compound & space group & theory & result \\
\hline
potassium silver antimonide K3Ag3Sb2 & #166 & HSE06 & theoretical energy gap 1.7 eV \\
Zr-Pt-Sn compound Zr6PtSn2 & #189 & r2SCAN & imaginary part of the dielectric constant due to interband transitions at 0.5 eV 45; imaginary part of the dielectric constant due to interband transitions at 0.75 eV 32; imaginary part of the dielectric constant due to interband transitions at 1 eV 25; imaginary part of the dielectric constant due to interband transitions at 1.25 eV 28; imaginary part of the dielectric constant due to interband transitions at 1.5 eV 28; imaginary part of the dielectric constant due to interband transitions at 2 eV 18 \\
ordered CdTe0.25Se0.75 & #160 & r2SCAN+rVV10 & Bader volume averaged over Cd sites 22.8 Å³; Bader volume averaged over Te sites 41.9 Å³; Bader volume averaged over Se sites 35.3 Å³ \\
Ca-Ir-In-Sn compound CaIrInSn & #12 & r2SCAN & volume per atom 22 A^3/atom \\
C6H12N4O6 & P21/c & r2SCAN+rVV10 & theoretical direct band gap 2.82 eV \\
scandium sulfide Sc2S3 & #2 & r2SCAN & electron effective mass 1.10 m₀ \\
Mg-Zr-Rh compound MgZrRh & #129 & r2SCAN & reflectance dip wavelength 580 nm; reflectivity at the dip 50 % \\
LaAu3In & Cmcm & r2SCAN & La 5d orbital occupancy per atom 2.1; DOS-weighted average of E − EF over occupied La 5d states -2.84 eV; La 4f orbital occupancy per atom 0.2; DOS-weighted average of E − EF over occupied La 4f states -2.40 eV; Au 5d orbital occupancy per atom 9.6; DOS-weighted average of E − EF over occupied Au 5d states -4.80 eV \\